With DFT-r2SCAN, we obtain for V5As3 (space group P63/mcm) a G-modulus of 72 GPa and a modulus of elasticity of 181 GPa.
Calculations on ZnBeSi2N4 (space group No. 82) with DFT-r2SCAN yield a bulk modulus B0 of 224 GPa.